First-principles data

When an O atom (bonded to 2 In and 1 Zn; 2.87 Å from the defect) at an O vacancy holding two H (charge +2; as one H on metal and a hydroxyl; the missing O was bonded to 3 In; nearest metals In at 2.0 Å, In at 2.3 Å, In at 2.6 Å, In at 2.9 Å and In at 3.3 Å) in amorphous indium gallium zinc oxide with an atomic ratio of In:Ga:Zn = 5:1:6 is calculated with HSE06 on r²SCAN geometries (remark: such values missed their lab check; a learned potential made the glass), the quadrupole coupling C_Q of ¹⁷O is 5.21 MHz.